formula	symmetry	theory	remark	enthalpy of formation [eV/atom]
monoclinic Bi2In2STe5	P2/m, monoclinic	DFT-LDA	doubtful: it includes the strain energy of another functional's geometry	-0.2
trigonal BaIr2O6Sr	P3m1, trigonal	r2SCAN meta-GGA	-	-1.8
Sc6GeTe5	C2/m	MACE-MPA-0 (machine-learned potential)	-	-1.1
SnGeS4	I-4	DFT (PBEsol)	-	-0.3
orthorhombic LiLu3Na2Rh3Sb3	Imm2, orthorhombic	AM05	doubtful: it includes the strain energy of another functional's geometry	-0.6
monoclinic PdSe3Sn	P2_1/m, monoclinic	r²SCAN+D3(BJ)-ATM	-	-0.4
tetragonal AlPd2ScSr	I-4m2, tetragonal	DFT (PBEsol)	-	-0.7
monoclinic GeO10SiSn2Zn2	C2, monoclinic	DFT-LDA	doubtful: it includes the strain energy of another functional's geometry	-2.1
tetragonal PtTa5W4	P4/mmm, tetragonal	HSE06 hybrid DFT	doubtful: it includes the strain energy of another functional's geometry	-0.2
tetragonal Ag4Hf3W4Zr	I4mm, tetragonal	DFT (PBEsol)	-	-0.1
monoclinic AlCuSSe	Cc, monoclinic	r2SCAN meta-GGA	-	-0.9
trigonal Al3As2GaSb2	P3m1, trigonal	LAK	doubtful: it includes the strain energy of another functional's geometry	-0.3